Calculated properties

[HISS] Si vacancy with added 2 H near the interface of nitrided SiO2 on 4H-SiC(11-20), depth 2.2 Å in 4H-SiC, interface 1 (remark: one site in one model; a metastable level in HSE06; the passivant doesn't stay bonded at the defect; the defect moves or rebonds away from this site; includes a wider rearrangement of the stack; its rebonding leaves an atom further out short of a bond; its depth differs with its charge; the same calculation in HSE06 missed its lab check): thermodynamic charge-state transition energy (+4/+3) measured from the valence band top of 4H-SiC = 0.76 eV